First-principles data

r²SCAN + Boltzmann transport with a constant relaxation time predicts that Li2PtIn [F-43m, no. 216] (r2SCAN structure) (remark: this method missed its lab check on Hall coefficients for a constant mean free path; the mean Hall coefficient's sign depends on the scattering that is assumed) has an ordinary low-field Hall coefficient RH at 295 K (negative for electrons) of 0.833 ×10⁻¹⁰ m³/C.
r²SCAN-D4//ωB97X-D3(BJ) gives the reactant complex of the gas-phase ligand exchange MoCl4 + SiH2Cl2 → MoHCl3 + SiHCl3 (triplet) (remark: not checked against measurements) a relative enthalpy ΔH at 298 K (isolated reactants taken as zero) of -10.7 kJ/mol.
r²SCAN + one-dimensional multiphonon theory with HSE06 coupling predicts that a complex of a Ga vacancy and H in an interstitial position in GaN (net spin 2 μB at charge 0 and 1 μB at charge -1) (remark: the spin is unsure; from an extrapolated curve; other routes probably dominate; such values missed their lab check badly, and real capture can be far faster) has a direct multiphonon electron capture cross-section at room temperature, charge state 0 of 1.6e-24 cm² and a direct non-radiative multiphonon capture cross-section for holes at room temperature, defect initially in charge state -1 of 1.2e-15 cm².
HSE06 (partly with r²SCAN force constants) + T-matrix and Boltzmann transport gives Zn in an interstitial position in cubic diamond (C) (charge -1, 1 unpaired electron, no free-carrier scattering, 1e20 defects/cm³) (remark: the same calculation in r2SCAN missed its lab check on dopants that give free carriers; leaves out scattering by the defect's spin or reorientation; from a small supercell, whose images affect the defect strongly) a relative decrease in lattice thermal conductivity κL at room temperature of 81 % and a defect-induced thermal resistivity at room temperature of 1.6 m K/kW.
rev-vdW-DF2 predicts that Al(C2H5)I2 adsorbed on the Al/Sc-terminated Al3Sc(111) surface (remark: some starts fell apart, so it may be short-lived) has a longest aluminum-iodine bond length in the adsorbate of 2.83 Å.
ωB97M-V/SMD//B3LYP-D4 with no outer waters predicts that the aqueous conversion of [Cu(C3H6NO3)(H2O)2] (distorted seesaw, singlet, ligand bound by 1 alcohol OH and 1 amine N, protonated at coordinated alcohol O) to [Cu(C3H6NO3)(H2O)] (T-shaped, singlet, ligand bound by 1 amine N and 1 carboxyl O, protonated at alcohol O) (balanced by liquid water; ligand, in any protonation state: L-serinate) (remark: not checked against measurements; a structure keeps a stray imaginary mode) has a standard-state Gibbs free energy change (25 °C) of -10.1 kJ/mol.
r²SCAN with semicore states gives an In atom (bonded to 6 O at 2.09 to 2.24 Å) in amorphous oxide with a metal composition of In:Ga:Zn = 1:2:1 (defect-free, quenched sample 1) (remark: such values missed their lab check, which had only other elements; a learned potential made the glass) a ¹¹⁵In NMR quadrupolar coupling parameter C_Q of 66 MHz.
detailed balance with unit sticking on rev-vdW-DF2 gives Zn(C2H5)(hfac) adsorbed on Ir(111) (hfac: hexafluoroacetylacetonate) (remark: this method missed its lab check on binding energies; some starts fell apart, so it may be short-lived) a log10(k_des/s⁻¹) at 200 °C of -6.8, a log10(k_des/s⁻¹) at 300 °C of -2.0 and a log10(k_des/s⁻¹) at 400 °C of 1.3.
r2SCAN meta-GGA predicts that N on O's site in amorphous In-Zn oxide (In:Zn = 2:1) (at an O site originally bonded to Zn at 1.96 Å, Zn at 2.04 Å, In at 2.13 Å, In at 2.20 Å, Fermi level at the conduction band minimum, against ½N2 and ½O2) (remark: a learned potential made the glass; not checked against measurements, and a related check on crystals missed; a single hole may be bound too weakly; one site in one model) has a formation energy at charge 0 of 4.80 eV.
r²SCAN+rVV10 gives initially bare bixbyite Y2O3(111), after adsorbing 9.3 HCl per nm² (1.94 nm² cell) (remark: a rebuilt layer, which a real surface needn't reach) a Q_Bader (mean, before modification) of surface O that ends up bonded to 1 added H of -1.46 e, a final-state mean Bader charge of surface oxygen bonded to 1 added H of -1.37 e, an initial mean bond distance to back-bonded Y neighbours, intact bonds, for surface O that takes up 1 added H of 2.256 Å and a mean O–Y back-bond length after modification, intact back bonds of surface O bonded to 1 added H of 2.357 Å.
HSE06 on r²SCAN geometries gives a Ga atom (bonded to 5 O; 2.45 Å from the defect) at interstitial H (charge -1; as H on metal; nearest metals Ga at 1.6 Å, Ga at 2.5 Å, In at 2.7 Å, Ga at 2.9 Å and Ga at 3.4 Å) in amorphous oxide with a metal composition of In:Ga:Zn = 1:4:1 (remark: such values missed their lab check; a learned potential made the glass; usually not the lowest form at this charge) a C_Q(⁷¹Ga) of -20.0 MHz.
r²SCAN+rVV10 predicts that tetragonal (P42/nmc) HfO2 with Al on 12.5% of the cation sites and compensating vacancies on 3.12% of the O sites, with the dopants clustered on neighbouring sites (stress-free, Hf28Al4O62 cell) (remark: the tetragonal cell is distorted, and is tetragonal only on average) has a mass density of 9.654 g/cm³ and an effective frequency of the polar phonons of 259 1/cm.
DFT (PBEsol) predicts that the band of the O-H stretch of hydrogen-bonded OH bonded to Si (the lower in wavenumber of 2 such; one mode per cell) at the reacting site after the step O-H* + SiPh(OMe)3 → O-SiPh(OMe)2* + MeOH on hydroxylated α-cristobalite SiO2(101) (single silanols, 4.9 OH/nm²) (1.6 nm² cell) (remark: the product may have lower forms) has an average bond length for the stretching mode of 1.005 Å.
r2SCAN meta-GGA predicts that an ordered alloy with Sn substituting for 1 of 8 Al atoms in AlN [P63mc, no. 186] (wurtzite structure, neutral Al7SnN8 cell of symmetry P3m1, in shear on (10-10) along [-12-10], other stresses relaxed) (remark: run without spin, though a magnetic state lies lower at the highest stress) has a bond distance r_Al–N (bond with the largest elongation, shear strain 14%) of 1.990 Å, a bond distance r_Al–N (bond with the largest elongation, shear strain 17.5%) of 2.007 Å, a bond distance r_Al–N (bond with the largest elongation, shear strain 21%) of 2.025 Å, a bond distance r_Al–N (bond with the largest elongation, shear strain 24.5%) of 2.044 Å, a bond distance r_Al–N (bond with the largest elongation, shear strain 26.2%) of 2.052 Å and a bond distance r_Al–N (bond with the largest elongation, shear strain 28%) of 2.052 Å.
r2SCAN meta-GGA gives an In atom (bonded to 5 O at 2.08 to 2.29 Å) in amorphous oxide with a metal composition of In:Ga:Zn = 2:1:1 (defect-free, quenched sample 3) (remark: such values missed their lab check, which had only other elements; a learned potential made the glass) a ¹¹⁵In NMR quadrupolar coupling parameter C_Q of -227 MHz and an EFG asymmetry parameter η of 0.36.
HSE06 hybrid DFT gives a •Si≡Si_3 centre near the interface of Si(001)/SiO2/ZrO2 (0.7 Å into the Si from interface 4, the lower (001) face of Si against SiO2) (remark: one site in one model; this method failed its lab check) a defect level (0/-1) above EV of silicon of 0.79 eV, a CTL (0/-1) depth below the Si CBM of 0.33 eV, a defect level (0/-1) above EV of a-ZrO2 of 4.09 eV, an EC − Et (0/-1, a-ZrO2) of 0.98 eV, a defect level (0/-1) above EV of a-SiO2 of 4.56 eV and an EC − Et (0/-1, a-SiO2) of 2.91 eV.